the aqueous cleavage of the Ta-N bond of TaO(OH)2-NHTaO(OH)2 (a cluster model of the oxidised surface of a nitride of Ta) by HO2⁻ (keeping its O-O bond), 3 further explicit waters, etchant at 1 mol/L, a path on which the metal first binds the new group by PBE0-D3(BJ)/SMD//B3LYP-D4 (remark: this method missed its lab check; the change with temperature is unreliable; the metal has fewer neighbors than in many solids, so may react far more easily than its film; the metal may hold too few waters; ωB97M-V's barriers on metals are below measured ones; forms with a further bridge, which can be much lower, were left out) => log10(k_Eyring/s⁻¹) per bond at 80 °C with 1 mol/L etchant 3.3
amorphous Al2O3/amorphous InGaZn4O7 heterostructure, O atom (bonded to 3 Al at 1.92 to 2.09 Å and 1 In at 2.04 Å; bonded to the added In; 1.9 Å into the amorphous Al2O3 from the interface) at In on Al's site (charge 0; 2.1 Å into the amorphous Al2O3 from the interface) in a stack by HSE06 ΔSCF (remark: atoms' shifts narrowly missed their lab check; one small model of the interface) => O 1s XPS peak shift toward higher binding energy from the average position inside the amorphous Al2O3 before the defect is introduced -0.56 eV
CdI2-type HfS2, copper substitutional on hafnium by hybrid DFT (HSE06) => nearest-neighbour Cu–S distance, charge state +1 2.19 Å, distance of the Cu atom from the lattice site, charge +1 1.18 Å, nearest-neighbour Cu–S distance, charge state -1 2.30 Å, distance of the Cu atom from the lattice site, charge -1 0.01 Å, nearest-neighbour Cu–S distance, charge state -2 2.42 Å, distance of the Cu atom from the lattice site, charge -2 0.01 Å
a-InGaZnO4 functionalized with OH at 6.9 groups/nm², Hf atom (in C12H33HfN4; bonded to 4 N, and to 2 O of the surface) of reacted Hf(NEtMe)4 (turned into C12H33HfN4 (with H from the slab, on Ga and O)), coverage 0.43 per nm² by r²SCAN ΔSCF on r²SCAN+rVV10 geometries (remark: not checked against measurements; one small patch, and a learned potential made the glass; the surface is metastable, as it has a lower form; other products may be lower; less sure for a transition metal in a compound) => Hf 4f7/2 core-level shift (CLS) referenced to Hf coordinated by 4 N in the free Hf(NEtMe)4 molecule 0.17 eV, initial-state component of the Hf 4f7/2 CLS relative to Hf bonded to 4 N in gaseous TEMAH 0.94 eV, hafnium 4f7/2 core-level shift, final-state component, relative to Hf bonded to 4 N in gaseous TEMAH -0.77 eV
solid C6H18Cl2NSbSi2 (SMILES C[Si](C)(C)[N]([Sb]([Cl])[Cl])[Si](C)(C)C), molecular crystal, space group P32, 9 formula units per primitive cell by rev-vdW-DF2 => ⟨Sb–Cl⟩ 2.446 Å, ⟨Sb–N⟩ 2.031 Å, ⟨Si–N⟩ 1.779 Å, ⟨Si–C⟩ 1.879 Å, smallest intermolecular Sb–Sb separation 4.23 Å, shortest Sb···Cl contact between neighbouring molecules 3.61 Å
silicon monovacancy near the interface of Al2O3 with the (001) face of silicon, 8.6 Å into the Si from interface 2, the lower (001) face of Si against Al2O3, at a site bonded to 4 Si by hybrid DFT (HSE06) (remark: one site in one model; this method missed its lab check) => Fermi contact coupling of 29Si at the atom carrying the most spin, charge state -1 -312.7 MHz
aqueous cleavage of the Zn-O bond of Zn(OH)(H2O)2-OZn(OH)(H2O)2 (a cluster model of an oxide of In, Ga, Zn or Sn, such as IGZO or ITO) by HO2⁻ (keeping its O-O bond), 3 further explicit waters, etchant at 1 mol/L, a path on which the metal first binds the new group by ωB97M-V/C-PCM//B3LYP-D4 (remark: this method missed its lab check; the change with temperature is unreliable; the metal has fewer neighbors than in many solids, so may react far more easily than its film; the metal may hold too few waters; ωB97M-V's barriers on metals are below measured ones; forms with a further bridge, which can be much lower, were left out) => log10(k_Eyring/s⁻¹) per bond at 80 °C with 1 mol/L etchant 7.2
pristine (001) facet of m-HfO2, N atom (in C10H30N5Ta; bonded to 2 C and Ta, and to Hf of the surface; N-C 1.47 Å, N-Ta 2.32 Å, N-surface Hf 2.16 Å) of reacted Ta(NMe2)5 (split into C8H24N4Ta (on Hf and O) and C2H6N (on Hf)), coverage 0.95 per nm² by r²SCAN on r²SCAN+rVV10 geometries (remark: the surface is metastable, as it has a lower form; includes a rearrangement of the slab; other products may be lower) => ground-state Bader charge of N -1.31 e, Bader atomic charge q(N) in the core-hole final state, hole charge counted -1.22 e, gain in QTAIM electron population of the adsorbate due to the core hole (exaggerates the charge transfer) 0.22
Al(CH3)ClI adsorbed on Al/Cu-terminated η2-CuAl(001) (axes b < c < a) by rev-vdW-DF2 => d(Al_ads–Cu_surf), shortest 2.38 Å, nearest-neighbor distance from adsorbate Al to surface Al 3.04 Å, d(Cl_ads–Al_surf), shortest 2.35 Å, d(I_ads–Al_surf), shortest 2.76 Å, r(Al–C) within the adsorbate 1.96 Å, r(C–H) within the adsorbate 1.10 Å
polar orthorhombic (Pca21) ZrO2 with La on 6.25% of the cation sites and Nb on 6.25% of the cation sites, (001) film at +2% biaxial strain, one quasi-random Zr28La2Nb2O64 cell, uniform polarization reversal with oxygen crossing the cation planes, through Pbcm by DFT (LDA) (remark: the same calculation in r2SCAN+rVV10 missed its lab check; real films switch at far lower fields) => intrinsic coercive field from max. dE/dP along the path, forward switching 13.2 MV/cm, intrinsic coercive field from the maximum slope of the switching path, backward 13.3 MV/cm
CH3CH2CH2(ads) → CH3CHCH2(ads) + H(ads) on HfN(100) with mixed Hf/N termination by rev-vdW-DF2 => d_TS(C-H), breaking bond 1.86 Å, magnitude of the imaginary frequency at the transition state in the rigid-slab approximation 518 cm^-1, net atomic Bader charges summed over the adsorbate in the transition state -0.63 e, ZPE correction to the forward barrier -0.15 eV
Co substituting for Ti at the coincidence interface of C54 TiSi2(001) with two sheets of graphene, one solute atom per 0.59 nm², matched at 1:4 surface cells, rotated by 0.1°, graphene strained by -2.8% and -3.4%, with a the shortest axis and c the longest by RPBE+D4 (remark: not checked against measurements; an idealized interface, with no sites tried inside the graphene; its dispersion energy is unsure; its electronic state is unsure) => E_seg at the most stable segregation site, relative to a substitutional site in bulk TiSi2 (negative if bound) -0.75 eV